First-principles data

[r2SCAN] Ca₂Pd₂Si (Fdd2, orthorhombic), neutral silicon on the palladium site (SiPd), 30-atom supercell, elemental reference states: formation energy = 1.12 eV
[PET-OMat-S (machine-learned potential)] Au₃Zn₁₃ (Amm2, orthorhombic), neutral zinc vacancy (VZn) (site 3 of 7), gold-rich, 32 atoms/cell: formation energy = 0.07 eV
[HSE06] CrZrCN (R3m), neutral N vacancy, 28-atom cell, from the pure elements (remark: not the ground state; doubtful: it includes the strain energy of another functional's geometry): formation energy = 2.17 eV
[r²SCAN+rVV10] Sn₂BiSb₃Te₈ (Cm, monoclinic), neutral tellurium vacancy (VTe) (site 5 of 8), 42-atom supercell, elemental reference states: formation energy = 1.67 eV
[HSE06] In₂AlSb₃ (Pmmn, orthorhombic), neutral aluminum interstitial (Alᵢ), 24-atom supercell, elemental reference states (remark: doubtful: it includes the strain energy of another functional's geometry): formation energy = 1.17 eV
[HSE06] AgS₂ (Cc, monoclinic), neutral silver vacancy (VAg) (site 2 of 2), sulfur-rich, 36 atoms/cell (remark: doubtful: it includes the strain energy of another functional's geometry): formation energy = 1.60 eV
[r2SCAN] ScTiMn₄ (F4̄3m, cubic), neutral scandium on the titanium site (ScTi), 24-atom supercell, elemental reference states (remark: doubtful): formation energy = 0.79 eV
[HSE06] CaPt₃B (Pm, monoclinic), neutral calcium vacancy (VCa), 30-atom supercell, elemental reference states (remark: doubtful: it includes the strain energy of another functional's geometry): formation energy = 3.30 eV
[PET-MAD-S 1.6 (machine-learned potential)] Ca₃PdIn₃Ge₂ (P31m, trigonal), neutral germanium vacancy (VGe), 27-atom supercell, elemental reference states: formation energy = 1.26 eV
[HSE06] YCu₃P₂ (P1̄, triclinic), neutral copper interstitial (Cuᵢ), 24-atom supercell, elemental reference states (remark: doubtful: it includes the strain energy of another functional's geometry): formation energy = 2.64 eV
[r²SCAN+SOC] Sc₂TaRh₉ (P4/mmm, tetragonal), neutral scandium vacancy (VSc), 48-atom supercell, elemental reference states (remark: doubtful: it includes the strain energy of another functional's geometry): formation energy = 4.69 eV
[LDA] Rh₅Sn₇ (I4mm, tetragonal), neutral tin on the rhodium site (SnRh) (10-fold site), tin-rich, 36 atoms/cell (remark: doubtful: it includes the strain energy of another functional's geometry): formation energy = 0.22 eV